Computed values

Formula	Symmetry	System	Theory	Result
CuIn3P2S2	P-4m2	-	DFT (r2SCAN)	density ρ 4.73 g/cm^3; decomposition energy (negative if stable) 15 meV atom⁻¹; atomisation energy per atom 3.47 eV atom⁻¹
ordered Cs1.5Na0.5S	P21/m	temperature: 600, bands: hse06, carriers: electrons, doping: 19	r2SCAN's bands fitted to HSE06's (with spin-orbit coupling)	band-gap energy of the bands employed, from HSE06 with spin-orbit coupling (SOC) 3.43 eV